Computed values

Formula & System & Theory & Remark & O 1s core-level shift (CLS) from the mean O binding energy in the pristine film [eV] \\
\hline
a-InGaZnO$_{4}$ (low density, 4.75 g/cc) & O atom (neighbours Zn at 1.83 Å (which has 3 O), Zn at 1.94 Å (4 O), In at 2.03 Å (5 O)), quenched, defect-free, sample ID 2 & LAK ΔSCF on r²SCAN geometries & not checked against measurements; a learned potential made the glass & -0.65 \\